First-principles data

monoclinic NaS<sub>3</sub>Y<sub>2</sub> (C2/m) was studied in DFT (r2SCAN), where its formation energy equals -2.18 eV per atom. monoclinic Al<sub>5</sub>AuEr<sub>6</sub>O<sub>18</sub> (P2<sub>1</sub>) was studied in r2SCAN0, where its formation energy equals -3.39 eV per atom.